DFT results

At the evGW0@r2SCAN level, h-boron nitride (P63/mmc) (+3.6% uniaxial strain along [1-100]) shows a theoretical band gap of 5.9 eV. Measurements on unstrained BN (hexagonal, P63/mmc) find a band gap of 5.9 eV. At the HSE06 hybrid DFT level, BeHF (I212121) (-2% biaxial strain in the (100) plane) shows a theoretical band gap of 8.1 eV.